Calculated properties

CoV (Pm3̄m) by PBEsol → cell parameter a 2.857 Å, calculated density 7.825 g cm⁻³, mean nearest-neighbour distance 2.474 Å, d_min(V–first shell) 2.474 Å, longest V–X distance (X = first-shell neighbor) 2.474 Å